Simulation summary

Task: estimate the r2SCAN ΔSCF on r2SCAN+rVV10 geometries result for a surface Al atom (bonded to 3 O, and to Cl of the adsorbate; 0.7 Å above the adsorbate-free surface's top heavy atom) beside intact adsorbed MoOCl4 on pristine α-Al₂O₃(0001) (coverage 0.73 per nm²) (remark: its lab check passed, but had no case like this; partly dissociated, with a bond stretched by over 18%; a bond of the surface opens).
Answer: Al 2p3/2 binding energy shift relative to the substrate peak 0.58 eV, initial-state Al 2p3/2 chemical shift referenced to the substrate signal 0.43 eV and final-state (screening) contribution to the Al 2p3/2 binding energy shift from the substrate line 0.15 eV

Task: estimate the PBEsol ΔSCF on r2SCAN+rVV10 geometries result for a surface Al atom (bonded to 6 Ru and 2 Al, and to Nb of the adsorbate; 0.3 Å below the adsorbate-free surface's top heavy atom) beside intact adsorbed NbCl5 on clean RuAl(110) (coverage 1.00 per nm²) (remark: its lab check passed, but had no case like this; at best metastable, as a reacted form is lower).
Answer: Al 2p3/2 binding energy shift relative to the substrate peak -0.23 eV